Simulation summary

When the V(Mo)^{0} defect (site 4 of 4) in Mo2SSe3 [#25] (48-atom cell, from the pure elements) is calculated with rVV10 (remark: doubtful), the energy of formation is 5.22 eV.
When the V(S)^{0} defect (site 5 of 6) in Hg2Zn5S6Te [#160] (42-atom cell, from the pure elements) is calculated with PET-OMat-S (machine-learned potential), the energy of formation is 3.56 eV.
When the Fe(La)^{0} defect in LiLa2FeO6 [#148] (40-atom cell, from the pure elements) is calculated with r2SCAN meta-GGA (remark: not the ground state), the energy of formation is 7.76 eV.
When the V(Al)^{0} defect (5-fold site) in LaGaAl3 [#107] (45-atom cell, from the pure elements) is calculated with r2SCAN meta-GGA, the energy of formation is 0.51 eV.
When the Vac(Mo)^{0} defect in TiV2MoN4 [#156] (32-atom cell, from the pure elements) is calculated with HSE06 hybrid DFT (remark: doubtful: it includes the strain energy of another functional's geometry), the energy of formation is 3.11 eV.
We ran PET-OMAD-S (machine-learned potential) on a neutral Al vacancy in PdAl4Si [I41/amd] (48-atom cell, from the pure elements) and found that its energy of formation is 1.21 eV.
We ran HSE06+D3(BJ) on the P(Hg)^{0} defect in HgP2 [#164] (27-atom cell, P-rich) (remark: doubtful: it includes the strain energy of another functional's geometry) and found that its energy of formation is 1.85 eV.
When the V(La)^{0} defect (next to 3 Bi and 3 Te) in La8Bi3Te4Se [#166] (32-atom cell, from the pure elements) is calculated with optB86b-vdW (remark: doubtful: it includes the strain energy of another functional's geometry), the energy of formation is 2.51 eV.
We ran MACE-MPA-0 (machine-learned potential) on the V(Zn)^{0} defect (site 3 of 3) in La2CuZn4Al3 [#115] (30-atom cell, from the pure elements) and found that its energy of formation is 0.96 eV.
When a neutral N vacancy (site 2 of 3) in In3Al2N5 [I-4m2] (50-atom cell, from the pure elements) is calculated with DFT-LDA (remark: doubtful: it includes the strain energy of another functional's geometry), the energy of formation is 3.21 eV.
When a neutral Sc-on-Ga antisite in ScGaO3 [P63/mmc] (30-atom cell, from the pure elements) is calculated with MACE-MPA-0 (machine-learned potential), the energy of formation is -4.70 eV.
When a neutral Cs vacancy in Cs2ScCoBr6 [P-3m1] (30-atom cell, from the pure elements) is calculated with AM05 (remark: doubtful: it includes the strain energy of another functional's geometry), the energy of formation is 2.66 eV.
We ran AM05 on the V(Y)^{0} defect in Mg8YZn4 [#12] (52-atom cell, from the pure elements) (remark: doubtful: it includes the strain energy of another functional's geometry) and found that its energy of formation is 2.36 eV.
We ran HSE06+D3(BJ) on the Bi(Te)^{0} defect in Sr3Bi2S4Te2 [#166] (33-atom cell, from the pure elements) (remark: doubtful: it includes the strain energy of another functional's geometry) and found that its energy of formation is 1.49 eV.
When a neutral N interstitial in Y5Si3 [I4/mcm] (32-atom cell, Y-rich) is calculated with HSE06 hybrid DFT (remark: doubtful: it includes the strain energy of another functional's geometry), the energy of formation is -2.96 eV.
When a neutral Si vacancy in Li4Sr3Si2N6 [C2/m] (45-atom cell, from the pure elements) is calculated with HSE06 hybrid DFT (remark: doubtful: it includes the strain energy of another functional's geometry), the energy of formation is 10.49 eV.